Within a mean-field microkinetic model on RPBE//rev-vdW-DF2 (worse than guessing on published processes), thermal ALD of TiSi2 on Si-terminated C49-TiSi2(021) (axes a < c < b) from Ti(CH3CH(CH3)O)4, then SiHCl3, then H2 (doses: 10 Pa for 2 s then 100 Pa for 10 s then 100 Pa for 10 s, with 5 s purges) (remark: this model missed its lab check; growth from the precursor alone may be false; the model has no sink for the precursor's carbon, so any that stays limits growth; some by-products' volatility is assumed; no growth of TiSi2; that may be false, as this functional puts deposition too far uphill) is found to have a net Si GPC at 100 °C of 0.00 atoms/nm², a net Ti GPC at 100 °C of 0.00 atoms/nm², a net Si GPC at 200 °C of 0.00 atoms/nm², a net Ti GPC at 200 °C of 0.00 atoms/nm², a net Si GPC at 300 °C of 0.00 atoms/nm² and a net Ti GPC at 300 °C of 0.00 atoms/nm².
Ti5Si3 deposited by thermal ALD on Si/Ti-terminated Ti5Si3(0001), Ti(CH3CH(CH3)O)4 then SiH2Cl2 (doses: 10 Pa for 2 s then 100 Pa for 10 s, with 5 s purges) was studied in a mean-field microkinetic model on r2SCAN+rVV10//rev-vdW-DF2 (worse than guessing on published processes) (remark: this model missed its lab check; the model has no sink for the precursor's carbon, so any that stays limits growth; some by-products' volatility is assumed; no growth of Ti5Si3, with solid Ti2O3 favoured; that may be false, as this functional puts deposition too far uphill), where its net Si GPC at 200 °C equals 0.00 atoms/nm² and its net Ti GPC at 200 °C equals 0.00 atoms/nm².